According to r2SCAN+rVV10, BaCaCuTe3 (space group Cmcm, No. 63) has an unscreened Drude plasma energy of 1.91 eV, an unscreened plasma energy (minimum over polarisation directions) of 1.17 eV, a first (lowest) plasmon energy of 13.32 eV, a fraction of incident sunlight absorbed by an opaque specimen of 73 %, a daylight transmittance of a 10 nm film of 88 % and a hyperbolic bandwidth of 0.00 eV.